Compound & System & Functional & Remark & Ru 3d5/2 core-level binding energy (CLBE, Fermi-level reference, aligned to one measured peak) [eV] & E$_B$(Ru 3d5/2) − E$_B$(substrate Ru 3d5/2) [eV] & Ru 3d5/2 XPS shift due to initial-state effects, measured from the substrate's own peak [eV] & Ru 3d5/2 core-level shift from the substrate line (final-state part only) [eV] \\
\hline
bare Ru(0001) & surface Ru atom (bonded to H and 9 Ru; level with the adsorbate-free surface's top heavy atom; one of 4 alike) beside reacted Si2H6 (split into H2Si2 (on Ru) and 4 × H (on Ru)), coverage 0.99 per nm² & r2SCAN ΔSCF on r2SCAN+rVV10 geometries & its lab check passed, but had no case like this; other products may be lower & 279.69 & -0.30 & -0.24 & -0.06 \\